Computed values

We ran DD-PBE0 on amorphous InGaZnO4 containing an Cl_i defect (at a site where it rests at charge -1 as a chloride ion, with Cl bonded to In at 2.57 Å, In at 2.71 Å, In at 2.99 Å, Fermi level at the conduction band minimum, against ½Cl2) (remark: a learned potential made the glass; not checked against measurements; one site in one model) and found that its E_form, charge state -1 is -1.50 eV. We ran PBE0-D3(BJ) on the gas-phase reaction TiCp(OMe)3 + HF → TiCpF(OMe)2 + MeOH (remark: not checked against measurements; the reactants first form a complex; the barrier from the reactants' complex may be much higher) and found that its single-step enthalpy barrier at 298 K from separated reactants is -14.3 kJ/mol and its entropy of activation at 298 K and 1 bar (elementary step, from separated reactants) is -166 J/(mol K). When the gas-phase reaction Rh(Me-amd)(CO)2 → Rh(Me-amd)(CO) + CO (Me-amd: N,N'-dimethylacetamidinato) is calculated with PBE0-D3(BJ) (remark: not checked against measurements), the bond dissociation enthalpy at 298 K is 225.5 kJ/mol and the reaction entropy ΔSr (298 K, 1 bar) is 157 J/(mol K). We ran r2SCAN with half a core hole on an O atom (neighbours Ga at 1.91 Å (which has 5 O), Zn at 1.94 Å (4 O), Zn at 2.07 Å (4 O), Zn at 2.22 Å (4 O); 3.93 Å from the defect) at an O vacancy (charge 0; the missing O was bonded to 3 In and 1 Ga; nearest metals Ga at 1.7 Å, In at 2.2 Å, In at 2.5 Å, In at 2.6 Å and Zn at 3.1 Å) in a-InGaZnO (In:Ga:Zn = 1:3:2) (remark: such values missed their lab check; a learned potential made the glass) and found that its O K-edge XAS onset shift vs. the same atom in the defect-free structure is 0.22 eV and its ΔE_centroid (O K-edge XAS, relative to the same atom without the defect) is -0.21 eV. We ran harmonic transition-state theory on r2SCAN+rVV10//rev-vdW-DF2 on dissociation of adsorbed N2H4 into 2 adsorbed NH2 on Ru(0001) at an O precoverage of 11.8 nm⁻² (1.02 nm² cell) (remark: the same calculation in rev-vdW-DF2 missed its lab check on clean surfaces' barriers; the layer rearranges into a higher form than its reference, and a lower one may exist; any barrier to entering the layer is left out) and found that its log10 γ (reaction probability per gas-phase collision with the surface, no blocking by the layer, 300 °C) is 0.0. When the Y–H complex (Y(Al)–H(i)) in wurtzite aluminum nitride (in its lowest form at each charge) is calculated with HSE06 (remark: not checked against measurements), the relaxation volume for q = -1, EF at the VBM is 16.2 Å^3, the trace of the relaxation volume tensor for q = -1, EF at the CBM is 9.2 Å^3, the biaxial strain coefficient of the formation energy ((001) plane, tensile strain positive) in charge state -1, Fermi energy at the valence-band maximum is -434 meV/%, the strain derivative of the defect formation energy for uniaxial stress along [100] (tensile strain positive), charge state -1, EF at the VBM, minimum over defect orientations is -174 meV/% and the formation energy change per unit tensile strain under [100] uniaxial stress, highest value over orientations, q = -1, EF at the valence band maximum is -114 meV/%. When polar orthorhombic (Pca21) Hf0.5Zr0.5O2 with Ca on 3.12% of the cation sites and compensating vacancies on 1.56% of the O sites ((001) film at 0% biaxial strain, one quasi-random Zr16Hf15CaO63 cell, uniform polarization reversal through the tetragonal structure) is calculated with r2SCAN+rVV10, the mean anion displacement relative to the cations is 0.531 Å and the mean effective charge of an anion over its switching displacement is -1.97 e. When Ge at the Σ9 (114)[1-10] symmetric tilt grain boundary in bcc Mo (substituting for Mo 1.3 Å from the boundary plane, one solute atom per 0.84 nm²) is calculated with r2SCAN (remark: this method missed its lab check), the segregation energy from substitutional solution in bulk molybdenum (negative when the solute is bound) is -0.62 eV. We ran ωB97M-V//r2SCAN+rVV10 on the reaction C6H6O3P* + H* → PhPO3H2 at a full inhibitor layer of phenylphosphonic acid (bound by PhPO3H2 + OH* → PC6H6O3* + H2O; 3.6 per nm²) on amorphous Al2O3 surface bearing 7.2 OH groups per nm² (1.11 nm² cell) (remark: r2SCAN+rVV10 missed its lab check on layers' densities and losses; one patch of a glass that a learned potential made; the saddle may be that of another motion; the slab has a lower form) and found that its activation energy (E_act) is 1.67 eV. When the gas-phase dissociative electron attachment e⁻ + GaH(NMe2)2 → GaH(NMe2) + NMe2⁻ is calculated with r2SCAN-D4//ωB97X-D3(BJ) (remark: not checked against measurements), the thermochemical onset at 0 K is 2.52 eV. When O-site vacancy in amorphous quaternary In–Ga–Zn–O, In:Ga:Zn = 10:1:1 (mean over samples) is calculated with HSE06 (relaxed in HSE06) (remark: a learned potential made the glass; not checked against measurements; the RPA puts such levels lower in energy; some of its traps are shallow in r2SCAN, and may ionise in a larger cell), the thermodynamic (+2/0) level measured downwards from the conduction band minimum, with the site optimized separately for each charge state is -0.52 eV. When polar orthorhombic (Pca21) Hf0.5Zr0.5O2 with Gd on 3.12% of the cation sites and F on 1.56% of the anion sites (stress-free, one quasi-random Zr16Hf15GdO63F cell, single domain, axis 1 the long one and 3 along the polarization as counted from fluorite) is calculated with LDA (remark: not checked against measurements), the elastic modulus C44 is 89 GPa, the elastic modulus C55 is 94 GPa and the elastic modulus C66 is 132 GPa. We ran LAK on r2SCAN geometries on a Zn atom (bonded to 4 O; 3.46 Å from the defect) at an O vacancy holding one H (charge -1; as H on metal; the missing O was bonded to 2 Ga and 1 Zn; nearest metals Ga at 1.6 Å, Ga at 1.7 Å, Zn at 2.1 Å, Zn at 2.6 Å and Zn at 3.5 Å) in amorphous Ga-Zn oxide (Ga:Zn = 1:2) (remark: such values missed their lab check; a learned potential made the glass; metals trap two of the electrons, and in HSE06 such forms are almost never as stable as charge +1) and found that its zinc-67 quadrupolar coupling C_Q is -24.0 MHz. When a vacancy of Si next to interstitial O in diamond cubic Si (Fd-3m) (net spin 0 μB at charge 0 and 1 μB at charge -1) is calculated with HISS (remark: a lower electronic state was found; such barriers missed their lab check, and real ones can be far lower), the ΔEb for electron capture, q = 0 (classical, from potential energy curves along the configuration coordinate) is 0.04 eV, the electron capture barrier from Marcus theory (initial charge state 0) is 0.07 eV and the Marcus activation energy for hole capture by the defect in charge state -1 is 1.00 eV. We ran rev-vdW-DF2 on an adlayer of Cp on Si-terminated tetragonal WSi2(112) (1.24 nm² cell) and found that its work function at a coverage of 0.8 per nm² is 4.30 eV, its adsorbate Bader charge, averaged over the adlayer, at 0.8 adsorbates/nm² is -1.59 e, its work function at a coverage of 1.6 per nm² is 4.39 eV, its adsorbate Bader charge, averaged over the adlayer, at 1.6 adsorbates/nm² is -1.11 e, its work function at a coverage of 2.4 per nm² is 4.48 eV and its adsorbate Bader charge, averaged over the adlayer, at 2.4 adsorbates/nm² is -0.95 e. When β-PdZn (P4/mmm, tetragonal) is calculated with r2SCAN (remark: not checked against measurements), the Sharvin conductance per unit area through the (001) plane is 0.923 ×10¹⁵ S/m², the Sharvin conductance per unit area through the (100) plane is 0.626 ×10¹⁵ S/m², the Sharvin conductance per unit area through the (110) plane is 0.535 ×10¹⁵ S/m², the Sharvin conductance per unit area through the (101) plane is 0.700 ×10¹⁵ S/m², the Sharvin conductance per unit area through the (111) plane is 0.662 ×10¹⁵ S/m² and the mean ballistic G/A, averaged over all planes is 0.686 ×10¹⁵ S/m². When one Cl atom replacing one O atom in amorphous In-Zn oxide (In:Zn atomic ratio 2:1) (at an O site originally bonded to Zn at 1.87 Å, In at 2.04 Å, Zn at 2.05 Å, Fermi level at the conduction band minimum, against ½Cl2 and ½O2) is calculated with r2SCAN (remark: a learned potential made the glass; not checked against measurements; one site in one model), the E_form, charge state +1 is 0.56 eV. We ran optB88-vdW//rev-vdW-DF2 on the reaction Ni(EtCp)* + H* → Ni* + EtCpH* on Ni-terminated δ-Ni2Si(100) (axes b < a < c) (EtCpH: 1-ethylcyclopentadiene) (remark: this method puts whole depositions too far uphill) and found that its reaction energy relative to isolated adsorbed species, without coadsorbate interactions is -0.07 eV. When the gas-phase dissociation GeF(OH)⁺ → Ge(OH) + F⁺ is calculated with ωB97M-V//ωB97X-D3(BJ) (remark: not checked against measurements), the reaction energy for dissociation at 0 K is 12.51 eV. We ran r2SCAN-D4/SMD//B3LYP-D4 on the oxidation of the Si-Si bond in the silicon cluster model Si(SiH3)F2-SiH3 by aqueous H2O2/HCl (3 further explicit waters, etchant at 1 mol/L, its parts already together, multistep oxidation) (remark: this method missed its lab check) and found that its Gibbs free energy of activation ΔG‡ at 25 °C for the greatest climb from the reactants or any previously reached minimum is 42.3 kJ/mol and its common logarithm of the transition-state theory (TST) rate per bond per second with 1 molar pre-associated etchant at 25 °C is 5.4. We ran vdW-DF2 on AlCl3 on an otherwise clean Cu(110) surface (coverage 0.93 per nm², intact) and found that its shortest adsorbate–surface Al–Cu distance is 2.44 Å. We ran transition-state theory with Eckart tunneling on PBE0-D3(BJ)//ωB97X-D3(BJ) on the gas-phase reaction Ti(N(CH3)2)4 + SiH(NH2)3 → TiH(N(CH3)2)3 + Si(NH2)3(N(CH3)2) (second reactant: a molecular model of a hydride on nitride; surface modeled: silicon nitride) (remark: not checked against measurements) and found that its log10 of the bimolecular rate constant in cm³/(molecule·s) at 100 °C (high-pressure limit) is -24.3, its log10 of the bimolecular rate constant in cm³/(molecule·s) at 200 °C (high-pressure limit) is -22.6, its log10 of the bimolecular rate constant in cm³/(molecule·s) at 300 °C (high-pressure limit) is -21.5 and its log10 of the bimolecular rate constant in cm³/(molecule·s) at 400 °C (high-pressure limit) is -20.6. We ran rev-vdW-DF2 on an ordered monolayer of the thiol C6H6S (R-SH → RS* + ½ H2, R = phenyl) on pristine (111) facet of Pt (5 molecules per nm², 2 per cell) (remark: not checked against measurements) and found that its energy of reaction per attached molecule starting from the unfunctionalised substrate and the gas (negative if downhill) is -1.52 eV, its area-normalised energy of reaction between the uncoated substrate and the vapour (negative when exothermic) is -7.6 eV/nm² and its Φ_bare is 5.96 eV. When wurtzite-structure Al0.75Sc0.25N with 6.25% cation-site occupancy by zirconium and 2.08% charge-compensating metal-site vacancies ((0001) film at +1% biaxial strain, one quasi-random Al32Sc12Zr3N48 cell) is calculated with r2SCAN+rVV10, the ECN(N) is 3.7 and the average length of bonds to N is 1.951 Å.